Simulation summary

bare (100) face of TiN, reaction Mo(cht)(CO)3 → C10H7MoO3* + H* (by C-H scission, on the surface's metal atoms; Mo(cht)(CO)3 = tricarbonyl(cycloheptatriene)molybdenum) at a full inhibitor layer of ethanol (bound by EtOH → C2H5O* + ½ H2; 6.7 per nm²), less one molecule per cell,, cell footprint 1.78 nm², gas pressure set to 10 Pa by transition-state theory on r2SCAN+rVV10 (remark: not checked against measurements; with estimated vibrations) → log10 of the frequency factor for reaction of the adsorbed molecule in s⁻¹ at 250 °C 10.8, log10 of the first-order rate constant for reaction of the adsorbed species, in s⁻¹, at 250 °C -11.3
bare Cu(111) surface, reaction [C4H9S]* + Ru(dmpd)2 → dmpd* + [C4H9S]Ru(dmpd) (Ru(dmpd)2 = bis(2,4-dimethylpentadienyl)ruthenium) at a full inhibitor layer of butanethiol (bound by BuSH → C4H9S* + ½ H2; 6.1 per nm²), less one molecule per cell,, cell footprint 1.48 nm², gas pressure set to 10 Pa by transition-state theory on r2SCAN+rVV10 (remark: not checked against measurements; an inhibitor lifts off the surface, over an unknown barrier; from a constrained structure, not a true saddle; with estimated vibrations) → log10 of the frequency factor for reaction of the adsorbed molecule in s⁻¹ at 250 °C 14.4, log10 of the first-order rate constant for reaction of the adsorbed species, in s⁻¹, at 250 °C -31.5
bare Ru(0001), reaction Hf(NMe2)4 → C8H23HfN4* + H* (by C-H scission; Hf(NMe2)4 = tetrakis(dimethylamido)hafnium) at a full inhibitor layer of butylsilane (bound by SiH3(nBu) → SiC4H10* + H2; 6.3 per nm²), 1.57 nm² cell, gas at 10 Pa by transition-state theory on r2SCAN+rVV10 (remark: not checked against measurements; a surface atom is drawn up, over an unknown barrier; from a constrained structure, not a true saddle; the inhibitors move aside, over an unknown barrier; the reference layer relaxed to a lower form; with estimated vibrations) → log10 of the frequency factor for reaction of the adsorbed molecule in s⁻¹ at 250 °C 8.6, log10 of the first-order rate constant for reaction of the adsorbed species, in s⁻¹, at 250 °C -59.9
bare W(110), reaction Hf(NMe2)4 → Hf(NMe2)3* + NMe2* (Hf(NMe2)4 = tetrakis(dimethylamido)hafnium) at a full inhibitor layer of acetone (bound by acetone → C3H5O* + ½ H2; 4.7 per nm²), less one molecule per cell,, 1.48 nm² cell, gas at 10 Pa by transition-state theory on r2SCAN+rVV10 (remark: not checked against measurements; from a constrained structure, not a true saddle; with estimated vibrations) → log10 of the frequency factor for reaction of the adsorbed molecule in s⁻¹ at 250 °C 8.2, log10 of the first-order rate constant for reaction of the adsorbed species, in s⁻¹, at 250 °C -0.6
non-crystalline HfO$_{2}$ with 6.7 surface OH groups per square nanometer, reaction O-[C4H12NSi]* + MoO2Cl2 → O-MoOCl2(O[C4H12NSi])* at a full inhibitor layer of bis(dimethylamino)dimethylsilane (bound by SiMe2(NMe2)2 + H* → SiC4H12N* + C2H7N; 1.7 per nm²), cell footprint 1.19 nm², gas pressure set to 10 Pa by transition-state theory on r2SCAN+rVV10 (remark: not checked against measurements; an unconfirmed saddle; one patch of a glass that a learned potential made; with estimated vibrations) → log10 of the frequency factor for reaction of the adsorbed molecule in s⁻¹ at 400 °C 13.2, log10 of the first-order rate constant for reaction of the adsorbed species, in s⁻¹, at 400 °C -5.6